{"formula": "orthorhombic ZrAgZn14", "sg": "Amm2", "xc": "DFT-r2SCAN", "real dielectric function ε1(633 nm)": -13, "optical dielectric constant (imaginary part, 633 nm)": 35}
{"formula": "tetragonal Ca2AgIn5", "sg": "I4/mmm", "xc": "DFT-r2SCAN", "real dielectric function ε1(633 nm)": -24, "optical dielectric constant (imaginary part, 633 nm)": 16}
{"formula": "V3Cr4Mn", "sg": "P4/mmm", "xc": "DFT-r2SCAN", "real dielectric function ε1(633 nm)": 17, "optical dielectric constant (imaginary part, 633 nm)": 26}
{"formula": "Ag3Au8In", "sg": "P2/m", "xc": "DFT-r2SCAN", "real dielectric function ε1(633 nm)": -14, "optical dielectric constant (imaginary part, 633 nm)": 4.7}
{"formula": "La3CuAl", "sg": "C2/m", "xc": "DFT-r2SCAN", "real dielectric function ε1(633 nm)": -6.6, "optical dielectric constant (imaginary part, 633 nm)": 21}
{"formula": "trigonal La2PdPt3In2", "sg": "P3m1", "xc": "DFT-r2SCAN", "real dielectric function ε1(633 nm)": -3.5, "optical dielectric constant (imaginary part, 633 nm)": 9.6}
{"formula": "Zr4N", "sg": "Cmce", "xc": "DFT-r2SCAN", "real dielectric function ε1(633 nm)": 1.0, "optical dielectric constant (imaginary part, 633 nm)": 22}
{"formula": "cubic Nb2WMn", "sg": "Fm-3m", "xc": "DFT-r2SCAN", "real dielectric function ε1(633 nm)": -10, "optical dielectric constant (imaginary part, 633 nm)": 34}
{"formula": "tetragonal Ba2Pd4Ga3Sn", "sg": "P-4m2", "xc": "DFT-r2SCAN", "real dielectric function ε1(633 nm)": -12, "optical dielectric constant (imaginary part, 633 nm)": 13}
{"formula": "tetragonal V2Ni9As", "sg": "P4/mmm", "xc": "DFT-r2SCAN", "real dielectric function ε1(633 nm)": -6.8, "optical dielectric constant (imaginary part, 633 nm)": 40}
{"formula": "monoclinic SrAu3Al3", "sg": "P21/m", "xc": "DFT-r2SCAN", "real dielectric function ε1(633 nm)": -8.5, "optical dielectric constant (imaginary part, 633 nm)": 13}
{"formula": "tetragonal Mn2Fe4Ga2C", "sg": "P4/mmm", "xc": "DFT-r2SCAN", "real dielectric function ε1(633 nm)": -2.2, "optical dielectric constant (imaginary part, 633 nm)": 21}